Simulation summary

When a Ge atom (bonded to 1 Si at 2.40 Å and 2 Ge at 2.44 to 2.59 Å; 2.1 Å from the defect's centre; 2.1 Å into the Si0.5Ge0.5 from the interface) at a Si vacancy (charge 0; 0.7 Å into the Si0.5Ge0.5 from the interface) in a stack of epi-Si0.5Ge0.5 on (001) Si with no strain relaxation is calculated with HSE06 ΔSCF (remark: atoms' shifts narrowly missed their lab check; one small model of the interface), the change in the same atom's Ge 2p binding energy on introducing the defect is -0.09 eV. We ran HSE06 ΔSCF on r²SCAN geometries on the As–In complex (As_Ge–In_Ge) in Ge (at the measured lattice, charge 0, atom: Ge with 3 Ge at 2.42 to 2.43 Å and 1 In at 2.55 Å, 2.6 Å from the defect) (remark: such values missed their lab check; one k-point can split like atoms by about 0.3 eV) and found that its Ge 2p BE shift vs. pristine crystal is -0.39 eV. When the Ge–Ge complex (Ge_La–Ge_La) in hexagonal La2O3 (charge -2, on the O site with 4 La at 2.37 to 2.45 Å, atom: Ge with 3 O at 1.93 to 1.95 Å, part of the defect) is calculated with PBEsol ΔSCF on r²SCAN geometries (remark: such values missed their lab check), the Ge 2p XPS chemical shift vs. Ge on the La site (q = +1) is -1.26 eV. When a Ge atom (bonded to 1 P at 2.40 Å and 3 Ge at 2.45 to 2.48 Å; bonded to the added P; 2.0 Å into the Ge from the interface) at a Ge dangling bond (backed by two Ge and one O) with P in place of the Ge (charge 0; 0.6 Å into the Ge from the interface) in a stack of SiO2/Ge(001) is calculated with r²SCAN ΔSCF on HSE06 geometries (remark: atoms' shifts narrowly missed their lab check; one small model of the interface), the Ge 2p BE shift (zero at the mean line inside defect-free Ge) is -0.02 eV. We ran r²SCAN ΔSCF on HSE06 geometries on a Ge atom (bonded to 2 Si at 2.42 to 2.48 Å and 1 Ge at 2.51 Å; 0.0 Å from the defect's centre; 0.9 Å into the Si0.25Ge0.75 from the interface) at a Ge dangling bond (backed by two Si and one Ge) (charge -1; 0.9 Å into the Si0.25Ge0.75 from the interface) in a stack of relaxed-Si0.25Ge0.75(001)/SiO2 heterostructure (remark: atoms' shifts narrowly missed their lab check; one small model of the interface; the alloy is an ordered stand-in) and found that its change in the same atom's Ge 2p binding energy on introducing the defect is -1.27 eV. When Ga on Al's site next to Ge on Al's site in α-Al2O3 (space group R-3c) (charge +1, atom: Ge with 6 O at 1.86 to 1.95 Å, part of the defect) is calculated with HSE06 ΔSCF on r²SCAN geometries (remark: such values missed their lab check), the Ge 2p XPS chemical shift vs. Ge on the Al site (q = +1) is -0.06 eV. When Hg incorporated on the Ge sublattice (Hg_Ge) in rutile GeO2 (space group P42/mnm, No. 136) (charge -2, atom: Ge with 6 O at 1.80 to 1.94 Å, 2.9 Å from the defect) is calculated with HSE06 ΔSCF on r²SCAN geometries (remark: such values missed their lab check), the Ge 2p BE shift vs. pristine crystal is -0.98 eV. When a Ge atom (bonded to 1 F at 1.73 Å, 2 O at 1.75 Å and 1 Ge at 2.43 Å; bonded to the added F; 0.9 Å into the amorphous GeO2 from the interface) at a Ge dangling bond (backed by two O and one Ge) with added F (charge 0; 1.7 Å into the amorphous GeO2 from the interface) in a stack of GeO2 on Ge(001) (model 2) is calculated with PBEsol ΔSCF on HSE06 geometries (remark: atoms' shifts narrowly missed their lab check; one small model of the interface), the change in the same atom's Ge 2p binding energy on introducing the defect is 0.33 eV, the Ge 2p initial-state shift referenced to the same atom without the defect is 0.16 eV and the final-state component of the Ge 2p CLS vs. the same atom in the defect-free cell is 0.17 eV.